Computed values

Ti2TaSn (Cmcm)
functional: r2SCAN
V/N: 17.9 A^3/atom

C6H5OF (P21), (001) surface
functional: r2SCAN+rVV10
E_surf: 0.12 J/m^2

K2NiF4-type Ba2RuO4
functional: r2SCAN
heat of formation: -2.30 eV/atom

KMo3Te3 (No. 176)
functional: r2SCAN
theoretical band gap Eg: 0.00 eV

SrMg5Sn2(121) surface (No. 71)
functional: r2SCAN
E_surf: 0.62 J/m^2

CeCoSi3 (No. 107)
functional: PBEsol
V/N: 15.6 A^3/atom

MnFeCo2(111) surface (No. 225)
functional: r2SCAN
E_surf: 2.79 J/m^2

nickeline (nickel arsenide), (11-24) face, spin polarization neglected
functional: r2SCAN+rVV10
E_surf: 1.30 J/m^2

wolframite indium tantalate
functional: HSE06
theoretical min. direct gap: 5.49 eV

Ca3LaCr2Ti2O12(010) surface (No. 1)
functional: r2SCAN
E_surf: 1.31 J/m^2

Cu3SiO4 (Cmme)
functional: r2SCAN
V/N: 12.5 A^3/atom

AgMgF3 (No. 167)
functional: HSE06
theoretical band gap Eg: 4.28 eV

TmTiGe (P4/nmm)
functional: r2SCAN
V/N: 20.3 A^3/atom

CsLuCdTe3 (No. 63)
functional: derived from DFT (r2SCAN)
Eg (r2SCAN starting point of G0W0): 1.92 eV

ZrTi2(20-21) surface (No. 191)
functional: r2SCAN
work function φ: 3.20 eV

Eu3Pd3ZnAs4 (No. 47)
functional: r2SCAN
theoretical band gap Eg: 0.00 eV

Tl4SeI2(210) surface (No. 55)
functional: r2SCAN+rVV10
E_surf: 0.26 J/m^2

monazite terbium phosphate(010) surface
functional: r2SCAN
E_surf: 0.72 J/m^2

CaSbO2Cl (P21/m), (20-1) surface
functional: r2SCAN+rVV10
E_surf: 0.46 J/m^2

D019 Mg3Al(20-21) surface
functional: r2SCAN
work function φ: 3.80 eV

Ni3Ir8 (No. 12)
functional: r2SCAN
bulk elastic modulus: 325 GPa

cesium aluminate (CsAlO2) (No. 227)
functional: the RPA on the bulk modulus (on r2SCAN's orbitals)
B0 (RPA): 102 GPa

Rb2PbS2 (No. 14)
functional: r2SCANh
heat of formation: -1.06 eV/atom

MnSc2Se2S2 (No. 8)
functional: HSE06
theoretical min. direct gap: 1.77 eV

AlGeTe (No. 166)
functional: AMSET (on r2SCAN's bands)
electron mobility in the cell: 3343.4 cm2/V·s
hole mobility in the cell: 383.4 cm2/V·s

ordered V3Sn0.5Si0.5 (No. 200)
functional: r2SCAN
heat of formation: -0.28 eV/atom

vanadium dioxide(M1) (No. 14)
functional: r2SCAN+U
highest magnetic moment on any atom: 0.82 Bohr magnetons
magnetization: 0.39 T
E(lowest non-FM order) − E(FM): 17 meV per magnetic atom

YBi(BO3)2 (No. 148)
functional: r2SCAN
remark: the crystal is unstable
energy required to liberate one O2 molecule: 3.62 eV per molecule

Th4Ni2C5 (No. 10)
functional: r2SCAN
density: 10.49 g cm⁻³
formation energy with respect to competing phases: 48 meV/atom
cohesive energy: 6.85 eV/atom
density of states at the Fermi level: 0.54 per eV per atom

Na2PtH6 (Fm-3m)
functional: r2SCAN
heat of formation: -0.44 eV/atom

SnSi2O6 (C2/c)
functional: r2SCAN
shear modulus G: 66 GPa
E: 165 GPa

HfMnGe (No. 189)
functional: r2SCAN
energy released on N2 uptake: 4.50 eV per molecule
first-step N2 uptake by mass: 4.6 %